Simulation summary

At the WC level, CdHgSe2 in P-4m2 (+0.5% biaxial strain in the (001) plane) (remark: without LO-TO splitting) shows a highest zone-center phonon of 188 cm⁻¹. At the DFT-r2SCAN level, In3PAs2 in Imm2, orthorhombic (remark: without LO-TO splitting) shows a highest zone-center phonon of 310 cm⁻¹.